Simulation summary

compound, system, method, remark, oxygen 1s core-level binding energy minus its mean value in the film without defects [eV]
amorphous InGaZnO4 of low density (5.24 g/cm³), "O atom (neighbours Zn at 1.92 Å (which has 4 O), Ga at 1.92 Å (4 O), Ga at 1.94 Å (4 O), Zn at 2.40 Å (4 O); 2.75 Å from the defect) at an O vacancy holding one H (charge +1; as H on metal; the missing O was bonded to 2 In and 2 Zn; nearest metals In at 2.0 Å, Zn at 2.2 Å, In at 2.2 Å, Zn at 2.3 Å and Ga at 3.4 Å)", r2SCAN ΔSCF, "not checked against measurements; a learned potential made the glass; without the cell's charged background, about 0.2 eV higher per unit of positive charge", 0.73